[DFT-HSE06] Sr₂CoPtO₆, (100) slab, about 8 Å thick, with Se for the outermost O: work function = 5.72 eV
[DFT-PBEsol] Ta4WMo, (110) film, about 9 Å thick: density of states N(E) averaged over approximately EF ± 0.2 eV = 0.888 states/eV per atom